Simulation summary

N incorporated on the Se sublattice in β-AgBiSe2 was studied in hybrid DFT (HSE06), where its E(0/1-) - E_VBM equals 0.00 eV and its E_CBM - E(0/1-) equals 0.72 eV. Within r2SCAN with HSE06 band edges, Tb on Sr's site in Sr3W2O9 [C2/c] (site 4e at 0 0.24 0.25) (remark: further charges may be stable; 4f levels left out) is found to have an E(1+/0) - E_VBM of 3.57 eV and an E_CBM - E(1+/0) of 0.73 eV. The H interstitial in Ta2Ni3S8 [Pbam, No. 55] (at the defect's most favorable μ limit) was studied in r2SCAN with HSE06 band edges (remark: further charges may be stable), where its E_form (E_F at midgap) equals 0.81 eV. Within DFT (r2SCAN), a dilute As dopant in ScGe [Cmcm, No. 63] (remark: it replaces Ge; with a chemical potential of -0.61 eV for the replaced atom) is found to have a dissolution energy from the elemental solute of -1.13 eV. Sr4Zn3F14(10-10) surface [P-62m, No. 189] (top layer F, then Sr2ZnF4, from the bulk band edges) was studied in hybrid DFT (HSE06), where its electron affinity χ equals 1.43 eV. Within r2SCAN with HSE06 band edges, S vacancy in Nd2Ti2O5S2 [I4/mmm] (remark: further charges may be stable; 4f levels left out) is found to have an E(2+/1+) - E_VBM of 2.02 eV, an E_CBM - E(2+/1+) of 0.01 eV and an E_CBM - E(1+/0) of 0.00 eV. Within DFT (r2SCAN), the (101) surface of BaMg2P2 [I4/mmm] (ending in P over Mg) is found to have a half the trace of the surface stress tensor (tensile positive) of 0.3 N/m. Bi incorporated on the Si sublattice in β-Si3N4 was studied in r2SCAN with HSE06 band edges, where its number of unpaired electrons (q = +1) equals 0.00, its number of unpaired electrons (q = 0) equals 1, its number of unpaired electrons (q = -1) equals 0.00, its number of unpaired electrons (q = -2) equals 1 and its number of unpaired electrons (q = -3) equals 0.00. Within r2SCAN with HSE06 band edges, C incorporated on the P sublattice in Ag3Sn2Ge3P6 [I-43m, No. 217] is found to have an E(0/1-) - E_VBM of 0.02 eV and an E_CBM - E(0/1-) of 0.48 eV. BaSrCuO3(100) surface [C2/m, No. 12] (top layer BaSrO2, then Cu2O2) was studied in DFT (r2SCAN), where its surface energy equals 0.56 J/m2. C2H7N4NaO2(011) surface [Pnma, No. 62] (top layer H, then H3N) was studied in r2SCAN+rVV10, where its H surface-atom displacement along the outward normal, referenced to the slab center equals -0.04 angstrom. Within r2SCAN with HSE06 band edges, F incorporated on the O sublattice in Ba2NdSbO6 [R-3, No. 148] is found to have a full width at half maximum of the emission band at 300 K for hole capture at charge -1 of 0.75 eV. Interstitial H in Sc2(SeO3)2(SeO4) [P21/c] was studied in r2SCAN with HSE06 band edges, where its E(1+/1-) - E_VBM equals 3.12 eV and its E_CBM - E(1+/1-) equals 2.55 eV. A neutral S-site vacancy in Zr2CS MAX phase [P63/mmc, No. 194] (S-rich conditions) was studied in DFT (r2SCAN), where its E_f (unrelaxed) equals 4.71 eV and its change in total magnetic moment equals 0.0 μB. The (01-111) face of skippenite (Bi2TeSe2) (top layer Se, then Bi and Te) was studied in r2SCAN+rVV10, where its energy of occupied surface states above the valence band maximum equals 0.12 eV and its half the trace of the surface stress tensor (tensile positive) equals 0.2 N/m. La incorporated on the Ca sublattice in CaAl2Te4 [P4/nbm, No. 125] was studied in hybrid DFT (HSE06) (remark: further charges may be stable), where its E(1+/0) - E_VBM equals 1.95 eV and its E_CBM - E(1+/0) equals 0.03 eV. Within r2SCAN with HSE06 band edges, interstitial H in Mg3V2O8 [R-3m] (in the growth that favours it most) is found to have a formation energy in the +1 charge state with the Fermi level at the valence band maximum of -2.43 eV and a formation energy in the 0 charge state with the Fermi level at the valence band maximum of 0.71 eV. CuAl2-type Fe2B(101) surface (top layer Fe, then B) was studied in DFT (r2SCAN), where its Fe surface-atom displacement along the outward normal, referenced to the slab center equals -0.05 angstrom. BiSbSe3(103) surface [Pnma, No. 62] (top layer Se (out of BiSbSe), then Sb, Se, Bi, Se and Se, from the bulk band edges) was studied in hybrid DFT (HSE06), where its electron affinity χ equals 4.18 eV. Sb_i diffusion in diamond-cubic C (+1 charge state, unpaired electrons: 2) was studied in hybrid DFT (HSE06) (remark: The final single points moved r2SCAN's barrier by +0.16 eV, so it depends on the k-points, or on which electronic state a run finds; If the spin changes on the way, to 0 unpaired electrons, the barrier in r2SCAN could be as low as 5.20 eV; If the spin changes on the way, to 0 unpaired electrons, the barrier in HSE06 could be as low as 5.27 eV; In earlier runs, with structures that HSE06 relaxed itself, its barrier was 6.43 eV, so r2SCAN's may not suit this or the later methods), where its ΔE_m for three-dimensional migration equals 6.59 eV. Within r2SCAN+rVV10 with HSE06 band edges, Cu vacancy in KCuS [Pnma] is found to have a number of unpaired electrons (q = +1) of 0.00, a number of unpaired electrons (q = 0) of 1 and a number of unpaired electrons (q = -1) of 0.00. Within DFT (r2SCAN), the (115) surface of V6O13 [Fmmm] (ending in O (out of 5 O) over 4 O (out of 5 O) and V) is found to have a half the trace of the surface stress tensor (tensile positive) of 0.5 N/m. The (010) surface of CdSb2 [Pna21] (ending in Cd over Sb and Sb) was studied in r2SCAN+rVV10, where its surface energy equals 0.52 J/m2. In2IrO6 [P42/mnm, No. 136] was studied in DFT (r2SCAN), where its mean atomic volume equals 12.3 Å3/atom.